DFT results

Formula  Case  Functional  Remark  Reaction energy with each species adsorbed separately [eV]
BH2OCH(CH2N(CH3)2)(CH3)* → dmap* + BH2* on Ni(111)  dmap: 1-dimethylamino-2-propoxide  RPBE//rev-vdW-DF2  not checked against measurements  0.53